Computed values

Formula; System; Theory; Remark; Result
H-terminated Si(110) (except at the reaction site); "reaction Si2H5* + H* → SiH2* + SiH4(g) (elimination from an adsorbed fragment; the group's SiH3 leaves with the other site's H, and its Si atom bonds to that site) at two bonded surface atoms (Si-Si2H5 and Si-H), 1.25 nm² cell"; r2SCAN+rVV10; its k-points omit Γ, so the gap may be too wide; "theoretical gap of the thin slab with its surface states (before the step) 2.05 eV; theoretical gap of the thin slab with its surface states (at the transition state) 1.31 eV; theoretical gap of the thin slab with its surface states (after the step, with any gaseous product gone) 1.91 eV"
β-Si₃N₄(0001) with F and NH coverages of 6.0 and 6.0 nm⁻²; etch step (*N)2(*NH)SiF + HF(g) + NH3(g) → (*N)2SiF2···*NH2 + NH3(g) (HF adding across the Si-N back bond (to *NH), with NH3 as the proton's relay), 1.50 nm² cell; r2SCAN+rVV10; one edge is a state of the slab's back; "theoretical gap of the thin slab with its surface states (before the step) 4.59 eV; theoretical gap of the thin slab with its surface states (after the step, with any gaseous product gone) 4.61 eV"
α-cristobalite SiO₂(101) at a single-silanol coverage of 4.9 groups/nm²; etch step (*O)3Si(SH) + H2O(g) → (*O)2Si(OH)(SH) + *OH (H2O breaking the Si-O back bond), 1.63 nm² cell; HSE06-D3(BJ)//r2SCAN+rVV10; -; "theoretical gap of the thin slab with its surface states (before the step) 6.45 eV; highest occupied level of the slab (before the step, relative to vacuum) -7.90 eV; lowest unoccupied level of the slab (before the step, relative to vacuum) -1.45 eV; theoretical gap of the thin slab with its surface states (at the transition state) 6.16 eV; theoretical gap of the thin slab with its surface states (with the products adsorbed) 6.45 eV"